Computed values

Task: estimate the HSE06+SOC result for GeGa4Se7 [Pc, No. 7].
Answer: calculated largest E_g near the Fermi energy 2.488 eV and calculated energy of the lowest unoccupied state relative to the highest occupied state 2.488 eV

Task: estimate the r²SCAN result for a neutral Rb vacancy defect in Rb2ReFCl5 [I4mm, No. 107] (36-atom host supercell).
Answer: calculated largest E_g near the Fermi energy 1.481 eV and calculated energy of the lowest unoccupied state relative to the highest occupied state 0.000 eV

Task: estimate the HSE result for substitutional Zr on the La site in Na2LaBiTe4 [P2/m, No. 10] (1/4 substitution).
Answer: calculated largest E_g near the Fermi energy 1.206 eV, calculated energy of the lowest unoccupied state relative to the highest occupied state 0.482 eV, total spin moment per cell 1 μB and maximum atom-resolved spin moment 0.708 μB

Task: estimate the HSE result for substitutional Si on the N site (next to 2 Ga and 2 In) in In2Ga2AlN5 [Cm, No. 8] (1/25 substitution).
Answer: calculated largest E_g near the Fermi energy 0.999 eV, calculated energy of the lowest unoccupied state relative to the highest occupied state 0.999 eV, total spin moment per cell 1 μB and maximum atom-resolved spin moment 0.214 μB